{"compound": "Ni5Pd2Co2", "space_group": "C2/m", "method": "DFT-r2SCAN", "a-axis length [Å]": 10.91, "length of lattice vector b [Å]": 3.578, "lattice parameter c [Å]": 5.657, "ρ_calc [g/cc]": 9.892, "average nearest-neighbor distance ⟨dNN⟩ [Å]": 2.468, "angle between the a and c axes of the conventional cell [deg]": 108.5}
{"compound": "Ni5AsTe2", "space_group": "I4/mmm", "system": "sheet, 2 layers", "method": "r2SCAN+D3(BJ)", "work function φ [eV]": 4.2}
{"compound": "CuNi3La2As4", "space_group": "P-4m2", "method": "optPBE-vdW", "density of states within about 0.4 eV of the Fermi energy [states/eV per atom]": 0.401}
{"compound": "Al5Ga2PAs6", "space_group": "Cm", "method": "DFT-r2SCAN", "calculated maximum bandgap in the neighbourhood of the Fermi energy [eV]": 1.732, "calculated gap between the highest occupied and lowest unoccupied levels [eV]": 1.732}